Relaxed structures from a DFT study of an O vacancy near the interface of amorphous La2O3 on amorphous HfO2

They can include metastable forms and reference structures, such as a clean host or a free molecule. Learned potentials proposed many of the starting structures, and made any amorphous part.

A reaction's end (H2Hf40La36O133), relaxed in r2SCAN under constraints:
211
Lattice="11 0 0 0 11 0 0 0 24.8596" pbc="T T T"
La 1.995 9.155 0.113
La 1.199 4.655 0.327
O 4.404 6.146 0.282
O 8.263 2.139 0.372
Hf 9.671 7.102 0.352
O 0.586 7.37 0.855
La 7.584 10.526 0.913
O 0.708 10.784 0.926
La 4.349 1.94 1.088
O 0.305 2.982 1.52
La 7.588 4.365 1.451
O 8.863 8.483 1.484
O 5.881 8.577 1.584
O 9.554 5.575 1.687
O 2.889 8.522 2.106
O 5.992 0.605 2.256
O 3.617 3.818 2.337
La 3.993 6.001 2.796
La 0.736 0.811 3.001
O 6.343 5.731 3.039
O 3.231 0.851 3.11
La 0.713 8.031 3.303
La 4.528 9.813 3.263
O 9.473 0.137 3.429
O 8.161 3.509 3.544
La 7.635 7.748 3.468
La 10.584 4.304 3.704
O 1.544 5.962 3.8
La 7.559 1.261 3.984
La 3.438 2.778 4.53
O 9.686 7.859 4.492
O 1.081 10.052 4.531
O 0.955 2.611 4.581
O 6.567 9.477 4.552
O 4.226 4.953 5.018
O 3.828 8.367 5.136
O 5.755 2.276 5.236
La 6.556 4.559 5.287
La 9.853 10.1 5.73
O 7.262 6.713 5.843
O 10.006 4.416 5.892
O 8.454 0.952 6.186
La 2.549 6.487 6.25
La 2.637 10.492 6.339
O 0.625 7.741 6.541
La 9.56 6.605 6.653
La 5.64 8.313 6.672
O 2.822 2.011 6.781
La 0.486 2.688 6.949
O 5.01 10.597 7.281
O 0.495 10.968 7.255
La 6.575 1.296 7.39
O 1.665 4.647 7.642
O 9.039 8.849 7.712
O 6.405 3.627 7.843
O 4.342 6.031 7.783
O 3.016 8.791 7.978
La 3.869 3.693 8.189
La 0.618 8.884 8.585
O 9.591 5.972 8.956
O 5.838 8.264 9.187
O 0.473 2.483 9.435
O 7.462 0.288 9.533
La 7.658 4.8 9.548
La 4.328 10.133 9.593
O 4.398 1.716 9.72
La 8.01 8.93 9.787
La 3.925 6.768 9.92
La 0.589 5.068 9.951
O 1.631 7.197 10.045
La 9.781 0.924 10.117
O 1.962 10.465 10.058
O 2.943 4.349 10.307
O 8.783 3.126 10.531
O 10.212 9.565 10.463
H 4.301 1.971 10.684
La 2.005 1.5 10.916
O 5.898 4.12 11.161
La 6.56 1.797 11.319
O 3.792 8.591 11.588
O 7.853 6.017 11.665
La 1.277 8.899 11.835
O 8.605 1.058 12.191
H 4.159 1.92 12.182
O 0.165 1.278 12.304
O 4.493 5.975 12.29
O 10.843 7.022 12.334
O 0.952 4.572 12.403
O 7.736 9.519 12.379
La 3.262 4.062 12.637
Hf 6.444 5.173 12.808
La 9.751 3.13 12.914
La 8.739 7.641 13.101
O 2.21 10.898 13.137
O 7.332 3.339 13.324
Hf 4.24 7.71 13.326
Hf 4.184 0.279 13.524
O 6.263 0.818 13.522
O 2.231 7.502 13.626
O 6.262 7.215 13.672
Hf 8.213 10.91 13.714
Hf 0.767 6.125 13.828
O 10.039 9.801 14.153
Hf 0.598 0.545 14.288
O 5.243 4.354 14.406
O 4.497 9.466 14.38
O 9.689 1.429 14.615
O 1.315 2.31 14.692
O 10.609 4.533 14.728
O 4.266 1.837 14.826
O 2.407 5.029 14.848
O 7.911 5.814 14.8
Hf 6.327 2.438 14.882
O 10.349 7.185 15.023
O 4.465 7.053 15.448
O 7.724 8.957 15.416
O 7.533 0.744 15.688
Hf 6.582 7.123 15.721
Hf 1.148 3.745 16.032
O 2.64 10.803 15.955
O 8.104 3.319 16.058
Hf 4.149 4.887 16.056
Hf 9.362 5.359 16.143
Hf 9.773 8.856 16.093
O 0.001 10.962 16.277
Hf 3.952 9.13 16.367
O 5.133 10.986 16.518
Hf 9.322 1.391 16.731
O 5.465 2.947 16.767
O 2.981 3.378 16.771
O 0.382 5.644 16.899
Hf 3.761 1.464 17.033
O 8.693 7.138 17.038
Hf 6.856 10.235 17.042
O 10.696 2.887 17.173
O 5.933 5.537 17.158
O 2.262 8.322 17.184
O 5.774 8.441 17.175
O 8.855 10.354 17.451
O 3.325 5.974 17.599
Hf 1.471 10.284 17.611
Hf 7.082 3.605 17.832
O 10.893 8.826 17.788
O 1.888 1.348 18.039
O 8.736 4.826 18.054
O 7.858 1.756 18.195
Hf 1.425 6.626 18.277
O 3.503 10.226 18.285
Hf 4.821 6.218 18.925
O 10.093 1.017 19.03
O 1.444 4.428 18.96
O 6.276 10.272 18.993
O 4.627 1.656 19.099
Hf 0.598 2.566 19.157
Hf 8.885 6.461 19.192
O 8.487 8.452 19.247
Hf 9.849 9.97 19.341
O 6.837 6.477 19.596
O 0.914 10.322 19.615
O 10.854 6.882 19.662
O 7.033 3.397 19.846
O 4.461 4.528 19.805
Hf 4.488 10.769 19.922
O 2.696 6.609 20.052
O 4.775 7.888 20.075
Hf 6.679 8.567 20.146
Hf 8.432 1.831 20.334
O 9.952 3.232 20.317
O 1.721 2.559 20.848
Hf 5.255 2.801 20.752
Hf 2.43 4.638 20.786
O 8.521 10.736 20.797
O 3.159 9.62 21.159
O 9.056 5.804 21.291
O 10.348 9.056 21.255
O 5.747 9.912 21.402
O 0.648 5.147 21.492
Hf 1.23 9.902 21.506
O 4.126 1.026 21.644
O 6.707 1.649 21.619
Hf 3.62 7.615 21.836
O 7.561 7.9 21.804
Hf 10.828 6.971 21.933
O 3.736 3.474 21.998
Hf 10.109 3.992 22.278
O 6.13 4.207 22.301
O 9.076 2.158 22.421
O 1.544 8.071 22.441
Hf 7.364 5.907 22.522
Hf 8.57 9.522 22.537
O 2.998 5.81 22.552
O 1.087 0.397 22.719
O 5.387 6.654 22.695
Hf 2.481 1.987 22.802
Hf 4.996 10.68 23.11
O 0.637 3.081 23.372
O 9.69 8.026 23.369
Hf 7.251 2.537 23.486
O 8.402 4.36 23.452
Hf 4.507 4.746 23.589
O 4.116 8.789 23.645
O 10.626 5.706 23.657
O 6.702 9.401 23.835
O 9.087 10.678 23.982
O 3.366 0.549 24.125
O 6.056 0.955 24.187
O 3.07 3.363 24.345
O 7.418 6.593 24.477
La 10.473 1.391 24.586
Hf 5.686 7.723 24.661
O 5.844 3.612 24.772

A reaction's end (H2Hf40La36O133), relaxed in r2SCAN:
211
Lattice="11 0 0 0 11 0 0 0 24.8596" pbc="T T T"
La 1.988 9.153 0.102
La 1.213 4.686 0.321
O 4.419 6.166 0.279
Hf 9.677 7.114 0.347
O 8.276 2.169 0.361
O 0.592 7.363 0.867
La 7.602 10.542 0.91
O 0.721 10.813 0.875
La 4.366 1.941 1.086
O 0.321 3.006 1.503
La 7.592 4.359 1.464
O 8.859 8.507 1.452
O 5.9 8.578 1.576
O 9.53 5.605 1.7
O 2.902 8.533 2.079
O 6.013 0.603 2.258
O 3.694 3.804 2.342
La 4.032 5.994 2.82
La 0.763 0.787 2.972
O 6.372 5.717 3.045
O 3.253 0.837 3.089
La 4.556 9.792 3.246
La 0.795 7.973 3.344
O 9.493 0.143 3.401
La 7.68 7.719 3.435
O 8.168 3.486 3.551
La 10.604 4.269 3.697
O 1.577 5.875 3.778
La 7.578 1.239 3.998
La 3.464 2.756 4.524
O 9.726 7.843 4.468
O 6.59 9.423 4.525
O 1.118 10.027 4.492
O 0.981 2.575 4.551
O 4.271 4.936 5.012
O 3.843 8.252 5.06
O 5.768 2.251 5.253
La 6.583 4.515 5.298
La 9.882 10.077 5.699
O 7.315 6.66 5.826
O 10.047 4.373 5.893
O 8.48 0.914 6.186
La 2.597 6.375 6.3
La 2.666 10.413 6.291
O 0.687 7.688 6.498
La 9.605 6.571 6.618
La 5.662 8.222 6.612
O 2.851 1.929 6.736
La 0.525 2.595 6.92
O 5.058 10.456 7.194
O 0.562 10.876 7.206
La 6.564 1.224 7.399
O 1.682 4.545 7.669
O 9.093 8.84 7.659
O 4.354 5.865 7.835
O 6.472 3.537 7.922
O 3.064 8.673 7.933
La 3.903 3.5 8.282
La 0.646 8.815 8.559
O 9.606 6.055 8.936
O 5.913 8.146 9.141
O 0.602 2.33 9.366
O 7.43 0.288 9.542
La 7.714 4.823 9.549
La 4.372 9.996 9.498
O 4.443 1.454 9.598
La 8.062 8.944 9.7
La 0.537 4.92 9.911
La 3.914 6.628 9.933
O 1.628 7.091 10.032
O 2.062 10.367 10.032
La 9.785 0.995 10.187
O 2.885 4.111 10.397
O 10.243 9.618 10.417
O 9.211 3.416 10.51
La 2.204 1.443 10.796
O 5.917 4.094 11.102
La 6.205 1.725 11.261
O 3.817 8.48 11.534
O 7.829 5.998 11.704
La 1.3 8.878 11.784
H 4.511 10.998 11.892
O 8.432 1.222 12.128
O 0.13 1.363 12.236
O 4.407 5.892 12.332
O 7.671 9.605 12.338
H 3.938 1.903 12.443
O 0.897 4.694 12.433
O 10.784 7.14 12.384
La 3.092 4.026 12.787
Hf 6.374 5.157 12.786
La 9.665 3.267 12.878
La 8.656 7.707 13.088
O 2.149 10.91 13.121
O 7.252 3.367 13.341
Hf 4.215 7.684 13.311
Hf 8.126 0.025 13.637
O 6.112 0.87 13.575
O 2.208 7.541 13.636
O 6.221 7.209 13.655
Hf 4.032 0.31 13.844
Hf 0.71 6.217 13.855
O 9.924 9.897 14.126
Hf 0.498 0.633 14.171
O 4.46 9.419 14.4
O 5.215 4.388 14.454
O 9.63 1.525 14.556
O 1.316 2.367 14.632
O 10.583 4.591 14.739
O 7.892 5.854 14.817
Hf 6.3 2.505 14.921
O 2.376 5.081 14.889
O 4.198 1.957 14.964
O 10.293 7.257 15.034
O 7.66 8.975 15.423
O 4.449 7.053 15.468
O 7.512 0.791 15.661
Hf 6.555 7.135 15.727
O 2.686 10.83 15.866
Hf 1.12 3.771 16.014
O 8.073 3.359 16.061
Hf 4.134 4.909 16.107
Hf 9.72 8.939 16.06
O 10.989 0.043 16.21
Hf 9.348 5.426 16.153
O 5.12 0.015 16.44
Hf 3.942 9.1 16.389
Hf 9.296 1.444 16.684
O 5.45 3.01 16.829
O 2.933 3.425 16.826
O 0.375 5.69 16.896
O 8.67 7.188 17.049
Hf 6.832 10.266 17.017
Hf 3.769 1.518 17.096
O 10.679 2.922 17.167
O 5.932 5.575 17.184
O 2.234 8.36 17.189
O 5.754 8.458 17.2
O 8.829 10.429 17.427
Hf 1.453 10.345 17.544
O 3.334 6.031 17.627
O 10.858 8.922 17.732
Hf 7.092 3.657 17.861
O 1.865 1.377 18.013
O 8.744 4.873 18.062
O 7.883 1.813 18.194
O 3.499 10.304 18.239
Hf 1.424 6.634 18.292
O 1.43 4.491 18.973
Hf 4.833 6.257 18.951
O 6.255 10.318 18.967
O 10.111 1.046 19.068
O 4.622 1.689 19.105
Hf 0.585 2.617 19.154
Hf 8.885 6.518 19.188
O 8.481 8.505 19.227
Hf 9.858 10.007 19.321
O 6.844 6.515 19.618
O 0.935 10.311 19.566
O 10.858 6.952 19.65
O 4.463 4.557 19.814
O 7.038 3.427 19.864
Hf 4.475 10.795 19.918
O 2.711 6.642 20.073
O 4.78 7.944 20.071
Hf 6.685 8.623 20.141
Hf 8.44 1.855 20.34
O 9.952 3.279 20.306
O 1.728 2.599 20.826
Hf 5.259 2.833 20.769
Hf 2.433 4.673 20.8
O 8.5 10.757 20.78
O 3.164 9.65 21.148
O 10.347 9.104 21.243
O 9.065 5.851 21.282
O 5.75 9.961 21.389
O 0.647 5.195 21.485
Hf 1.233 9.937 21.475
O 4.128 1.058 21.633
O 6.71 1.675 21.624
Hf 3.619 7.641 21.838
O 7.566 7.94 21.794
Hf 10.826 7.013 21.933
O 3.734 3.503 22.003
Hf 10.114 4.03 22.268
O 6.125 4.233 22.296
O 9.089 2.187 22.406
O 1.546 8.112 22.428
Hf 7.361 5.938 22.499
Hf 8.578 9.557 22.53
O 2.993 5.838 22.57
O 1.085 0.44 22.675
O 5.385 6.681 22.676
Hf 2.485 2.012 22.798
Hf 5.002 10.707 23.107
O 0.649 3.12 23.355
O 8.402 4.389 23.423
O 9.708 8.07 23.37
Hf 7.259 2.562 23.483
Hf 4.513 4.767 23.6
O 4.119 8.816 23.638
O 10.625 5.737 23.652
O 6.702 9.43 23.825
O 9.083 10.725 23.966
O 3.365 0.573 24.104
O 6.059 0.981 24.186
O 3.079 3.384 24.351
O 7.423 6.619 24.448
La 10.484 1.425 24.569
Hf 5.693 7.745 24.648
O 5.857 3.631 24.763

A reaction's end (H2Hf40La36O133), relaxed in r2SCAN under constraints:
211
Lattice="11 0 0 0 11 0 0 0 24.8596" pbc="T T T"
La 1.988 9.154 0.103
La 1.211 4.683 0.32
O 4.416 6.162 0.28
Hf 9.679 7.112 0.348
O 8.272 2.165 0.364
O 0.593 7.364 0.869
La 7.6 10.535 0.911
O 0.721 10.813 0.875
La 4.366 1.936 1.087
O 0.321 3.005 1.505
La 7.592 4.361 1.466
O 8.855 8.503 1.45
O 5.898 8.575 1.574
O 9.534 5.601 1.696
O 2.905 8.535 2.08
O 6.015 0.599 2.258
O 3.696 3.804 2.341
La 4.039 5.991 2.814
La 0.769 0.792 2.969
O 6.376 5.72 3.04
O 3.257 0.839 3.083
La 4.559 9.793 3.248
La 0.805 7.982 3.348
O 9.5 0.142 3.393
La 7.683 7.718 3.437
O 8.179 3.493 3.554
La 10.607 4.272 3.698
O 1.583 5.883 3.787
La 7.587 1.246 3.988
La 3.474 2.756 4.521
O 9.735 7.851 4.466
O 6.587 9.415 4.523
O 1.129 10.039 4.496
O 0.986 2.58 4.55
O 4.279 4.936 5.01
O 3.837 8.265 5.071
O 5.773 2.247 5.239
La 6.59 4.512 5.314
La 9.892 10.089 5.698
O 7.326 6.663 5.828
O 10.061 4.382 5.898
O 8.479 0.917 6.172
La 2.602 6.375 6.282
La 2.675 10.413 6.299
O 0.703 7.705 6.492
La 9.619 6.586 6.609
La 5.666 8.219 6.616
O 2.863 1.943 6.735
La 0.541 2.6 6.916
O 5.064 10.452 7.188
O 0.572 10.891 7.212
La 6.562 1.23 7.39
O 9.113 8.85 7.647
O 1.69 4.561 7.661
O 4.366 5.878 7.823
O 6.489 3.561 7.874
O 3.079 8.669 7.959
La 3.914 3.519 8.286
La 0.659 8.821 8.562
O 9.622 6.101 8.936
O 5.931 8.152 9.145
O 0.636 2.345 9.365
O 7.473 0.282 9.51
O 4.483 1.456 9.546
La 7.724 4.847 9.525
La 4.395 10.01 9.505
La 8.086 8.958 9.688
La 0.534 4.935 9.887
La 3.906 6.654 9.912
O 2.081 10.387 10.04
O 1.621 7.116 10.054
La 9.817 1.006 10.175
O 2.863 4.173 10.391
O 10.264 9.64 10.409
O 9.208 3.413 10.482
La 2.237 1.463 10.794
O 5.964 4.145 11.025
La 6.258 1.751 11.23
O 3.827 8.494 11.556
O 7.875 5.957 11.741
La 1.31 8.903 11.794
H 4.493 0.015 11.928
O 8.467 1.221 12.124
H 4.297 2.088 12.139
O 0.163 1.387 12.241
O 4.402 5.891 12.307
O 7.675 9.612 12.33
O 0.816 4.747 12.429
O 10.776 7.214 12.419
La 2.988 4.136 12.798
Hf 6.362 5.137 12.755
La 9.649 3.287 12.867
La 8.629 7.71 13.096
O 2.186 10.939 13.151
O 7.223 3.346 13.311
Hf 4.215 7.66 13.308
Hf 8.132 0.032 13.631
O 6.123 0.838 13.583
O 2.209 7.524 13.637
O 6.213 7.186 13.65
Hf 4.069 0.212 13.927
Hf 0.666 6.258 13.885
O 9.908 9.901 14.15
Hf 0.513 0.665 14.175
O 5.192 4.378 14.444
O 4.491 9.35 14.455
O 9.631 1.538 14.551
O 1.31 2.397 14.642
O 10.568 4.595 14.751
O 7.876 5.84 14.829
Hf 6.269 2.493 14.898
O 2.343 5.108 14.919
O 4.18 1.921 14.954
O 10.262 7.26 15.053
O 7.636 8.964 15.434
O 4.446 7.016 15.482
O 7.507 0.792 15.665
Hf 6.549 7.117 15.736
O 2.682 10.783 15.866
Hf 1.106 3.789 16.04
O 8.062 3.361 16.056
Hf 4.134 4.9 16.111
Hf 9.697 8.946 16.065
O 10.987 0.063 16.216
Hf 9.321 5.402 16.165
Hf 3.93 9.049 16.434
O 5.103 10.993 16.411
Hf 9.289 1.442 16.674
O 5.44 2.988 16.819
O 2.928 3.413 16.821
O 0.347 5.689 16.915
Hf 6.82 10.261 17.013
Hf 3.762 1.511 17.097
O 8.64 7.169 17.058
O 10.667 2.918 17.18
O 5.925 5.552 17.195
O 2.211 8.335 17.213
O 5.748 8.434 17.226
O 8.815 10.43 17.427
Hf 1.441 10.337 17.544
O 3.332 6.019 17.638
O 10.839 8.932 17.728
Hf 7.081 3.636 17.859
O 1.862 1.365 18.013
O 8.728 4.854 18.077
O 7.885 1.806 18.196
O 3.495 10.284 18.24
Hf 1.416 6.612 18.309
O 1.427 4.478 18.973
Hf 4.831 6.242 18.96
O 6.243 10.316 18.961
O 10.108 1.036 19.092
O 4.614 1.68 19.1
Hf 0.574 2.603 19.163
Hf 8.874 6.509 19.188
O 8.473 8.498 19.225
Hf 9.85 9.998 19.327
O 6.839 6.505 19.63
O 0.932 10.298 19.566
O 10.849 6.951 19.655
O 4.453 4.543 19.821
O 7.026 3.412 19.865
Hf 4.465 10.786 19.921
O 2.704 6.629 20.084
O 4.773 7.934 20.074
Hf 6.677 8.619 20.138
Hf 8.433 1.847 20.345
O 9.945 3.274 20.31
O 1.722 2.589 20.829
Hf 5.252 2.823 20.774
Hf 2.428 4.661 20.809
O 8.482 10.746 20.781
O 3.157 9.641 21.15
O 10.339 9.101 21.245
O 9.059 5.845 21.285
O 5.742 9.956 21.386
O 0.639 5.188 21.483
Hf 1.227 9.929 21.477
O 4.12 1.05 21.632
O 6.703 1.666 21.631
Hf 3.611 7.632 21.842
O 7.557 7.936 21.792
Hf 10.819 7.007 21.934
O 3.728 3.494 22.01
Hf 10.107 4.024 22.271
O 6.118 4.225 22.297
O 9.083 2.18 22.409
O 1.538 8.105 22.431
Hf 7.353 5.933 22.497
Hf 8.569 9.552 22.531
O 2.983 5.828 22.578
O 1.08 0.432 22.678
O 5.376 6.673 22.676
Hf 2.479 2.004 22.804
Hf 5 10.702 23.107
O 0.645 3.114 23.356
O 8.396 4.384 23.424
O 9.699 8.063 23.369
Hf 7.254 2.558 23.488
Hf 4.508 4.76 23.604
O 4.116 8.811 23.637
O 10.621 5.733 23.654
O 6.698 9.426 23.822
O 9.079 10.719 23.967
O 3.363 0.566 24.105
O 6.055 0.975 24.19
O 3.075 3.376 24.356
O 7.417 6.614 24.446
La 10.478 1.42 24.572
Hf 5.69 7.741 24.648
O 5.855 3.628 24.767

A reaction's end (H2Hf40La36O133), relaxed in r2SCAN:
211
Lattice="11 0 0 0 11 0 0 0 24.8596" pbc="T T T"
La 1.961 9.182 0.081
La 1.214 4.707 0.316
O 4.425 6.159 0.293
Hf 9.661 7.12 0.346
O 8.268 2.165 0.363
O 0.581 7.367 0.855
La 7.596 10.557 0.912
O 0.704 10.838 0.892
La 4.349 1.958 1.107
O 0.303 3.04 1.515
La 7.571 4.365 1.466
O 8.867 8.528 1.452
O 5.894 8.575 1.578
O 9.496 5.638 1.73
O 2.879 8.568 2.047
O 5.984 0.611 2.244
O 3.698 3.82 2.372
La 4.027 6.041 2.849
La 0.735 0.829 2.978
O 6.364 5.734 3.037
O 3.226 0.859 3.16
La 4.536 9.804 3.219
La 0.761 7.996 3.308
O 9.472 0.178 3.415
La 7.678 7.73 3.42
O 8.145 3.481 3.542
La 10.568 4.297 3.692
O 1.539 5.898 3.758
La 7.521 1.234 4.013
La 3.429 2.822 4.541
O 9.718 7.872 4.473
O 6.609 9.476 4.49
O 1.087 10.046 4.482
O 0.939 2.61 4.578
O 3.909 8.165 4.93
O 4.256 4.958 5.039
O 5.731 2.264 5.251
La 6.589 4.529 5.291
La 9.866 10.123 5.683
O 7.307 6.702 5.811
O 9.96 4.413 5.904
O 8.444 0.946 6.205
La 2.643 10.618 6.215
La 2.59 6.476 6.298
O 0.644 7.71 6.521
La 5.668 8.297 6.525
La 9.591 6.63 6.633
O 2.799 2.039 6.83
La 0.435 2.732 6.951
O 5.057 10.566 7.097
O 0.55 10.983 7.197
La 6.564 1.275 7.436
O 9.092 8.87 7.625
O 1.659 4.641 7.676
O 6.435 3.644 7.762
O 4.296 5.988 7.818
O 3.009 8.901 7.756
La 3.925 3.639 8.226
La 0.668 8.928 8.52
O 9.616 6.13 9.026
O 5.873 8.238 9.029
O 0.221 2.542 9.387
La 7.76 4.747 9.402
La 4.344 10.066 9.368
O 7.328 0.09 9.572
O 4.503 1.461 9.608
La 8.054 8.834 9.675
La 0.703 5.178 9.961
La 4.188 6.687 10.003
O 1.776 7.218 9.989
O 2.075 10.45 10.023
La 9.65 0.895 10.229
O 2.837 3.941 10.338
O 10.235 9.595 10.394
La 2.04 1.623 10.537
O 8.25 2.826 10.47
O 5.965 5.266 10.64
La 6.306 1.648 11.269
O 3.954 8.6 11.624
La 1.34 8.888 11.766
H 5.1 3.486 12.042
O 8.19 5.345 12.093
O 0.091 1.42 12.169
O 8.416 0.904 12.313
O 10.853 7.095 12.312
O 7.546 9.22 12.264
H 3.721 1.391 12.375
O 0.931 4.668 12.404
O 4.159 5.803 12.451
Hf 6.214 5.018 12.674
La 9.438 3.29 12.867
La 3.046 3.771 12.909
La 8.694 7.382 13.07
O 7.095 3.148 13.256
Hf 4.195 7.613 13.346
O 1.998 10.693 13.282
O 5.902 0.614 13.515
O 6.213 6.989 13.588
Hf 7.838 10.613 13.611
O 2.196 7.565 13.657
Hf 0.773 6.169 13.814
Hf 3.804 0.22 14.063
Hf 0.313 0.635 14.06
O 9.795 9.934 14.113
O 5.25 4.35 14.508
O 4.458 9.353 14.49
O 1.468 2.244 14.557
O 9.77 1.796 14.675
O 10.583 4.57 14.698
Hf 6.255 2.357 14.912
O 2.371 5.006 14.882
O 4.17 1.954 14.957
O 7.937 5.832 14.96
O 10.336 7.249 14.995
O 7.63 8.901 15.381
O 4.456 6.996 15.483
O 7.538 0.685 15.557
Hf 6.531 7.05 15.714
Hf 1.09 3.634 15.904
O 2.767 10.815 15.931
O 7.982 3.235 16.038
Hf 9.739 8.938 16.037
Hf 4.125 4.839 16.123
O 0.006 10.973 16.15
Hf 9.457 5.466 16.195
O 5.158 0.05 16.478
Hf 3.959 9.03 16.464
Hf 9.278 1.441 16.65
O 5.396 2.983 16.845
O 2.872 3.386 16.84
O 0.449 5.646 16.874
Hf 6.838 10.23 17.033
O 8.804 7.217 17.097
Hf 3.764 1.512 17.165
O 10.679 2.914 17.18
O 5.934 5.538 17.209
O 2.225 8.328 17.198
O 5.786 8.409 17.218
O 8.827 10.406 17.401
Hf 1.444 10.317 17.544
O 3.36 6.009 17.641
O 10.855 8.939 17.732
Hf 7.077 3.632 17.821
O 1.849 1.339 18.032
O 8.728 4.865 18.033
O 7.856 1.77 18.177
Hf 1.444 6.569 18.309
O 3.504 10.259 18.268
O 1.431 4.489 19.015
Hf 4.845 6.225 18.975
O 6.253 10.292 18.978
O 10.103 1.036 19.074
O 4.599 1.665 19.131
Hf 0.578 2.614 19.156
Hf 8.889 6.509 19.184
O 8.476 8.494 19.248
Hf 9.854 9.997 19.316
O 6.851 6.497 19.643
O 10.86 6.932 19.647
O 0.932 10.298 19.565
O 7.023 3.398 19.839
O 4.451 4.53 19.835
Hf 4.473 10.765 19.944
O 2.724 6.617 20.098
O 4.779 7.929 20.076
Hf 6.684 8.604 20.16
Hf 8.432 1.845 20.325
O 9.944 3.276 20.3
O 1.721 2.583 20.838
Hf 5.259 2.819 20.782
Hf 2.43 4.655 20.834
O 8.493 10.751 20.782
O 10.341 9.096 21.239
O 3.158 9.631 21.16
O 9.064 5.842 21.291
O 5.748 9.944 21.408
O 0.642 5.192 21.505
Hf 1.225 9.926 21.473
O 6.71 1.662 21.626
O 4.122 1.039 21.652
Hf 3.61 7.625 21.847
O 7.566 7.933 21.816
Hf 10.816 7.008 21.938
O 3.734 3.483 22.027
Hf 10.104 4.024 22.269
O 6.123 4.22 22.299
O 9.083 2.185 22.403
O 1.538 8.101 22.427
Hf 7.357 5.929 22.502
Hf 8.574 9.561 22.532
O 2.981 5.826 22.601
O 1.083 0.418 22.691
O 5.377 6.668 22.681
Hf 2.478 1.998 22.814
Hf 4.996 10.699 23.126
O 0.646 3.117 23.358
O 8.395 4.382 23.431
O 9.715 8.085 23.377
Hf 7.255 2.555 23.483
Hf 4.511 4.759 23.615
O 4.111 8.806 23.649
O 10.605 5.736 23.663
O 6.697 9.431 23.837
O 9.074 10.734 23.966
O 3.357 0.564 24.128
O 6.05 0.983 24.192
O 3.069 3.38 24.37
O 7.423 6.62 24.451
La 10.47 1.438 24.574
Hf 5.686 7.741 24.654
O 5.848 3.623 24.77
